formula & space group & case & method & remark & result \\
\hline
BeHgZnS3 & Imm2 & (100) surface, 3.7 Å film & PBEsol & - & EA 3.55 eV \\
(010) ordered Rb$_{0.4}$Na$_{0.6}$Br surface & #12 & film thickness 4.5 Å & r²SCAN & - & EA 1.22 eV \\
RhTeBr & #156 & palladium substitutional on rhodium ($\mathrm{Pd_{Rh}}$), site fraction 1/9 & r²SCAN & doubtful: it includes the strain energy of another functional's geometry & energy of substitution 0.71 eV \\
Ga$_{2}$Ni$_{3}$Ba & #2 & strontium substitutional on barium ($\mathrm{Sr_{Ba}}$), site fraction 1/4 & MS-PBEl & doubtful: it includes the strain energy of another functional's geometry & energy of substitution 0.00 eV \\
NbRhSi & Pnma & - & r²SCAN & - & density of states within about 0.4 eV of the Fermi energy 0.371 states/eV per atom \\
(100) Co$_{2}$Ge$_{3}$O$_{8}$ surface & #12 & film thickness 14.3 Å & HSE06 & - & ionization energy 5.92 eV \\
Mo$_{4}$TaCN$_{4}$ & #156 & neutral tantalum antisite on the molybdenum site ($\mathrm{Ta_{Mo}}$) (site 1 of 4), pure-element reservoirs, 40-atom supercell & HSE06 & doubtful: it includes the strain energy of another functional's geometry & defect formation energy -2.45 eV \\
Ti5C3Si2 & C2/m & - & r²SCAN & - & volume per atom 12.4 Å³ per atom \\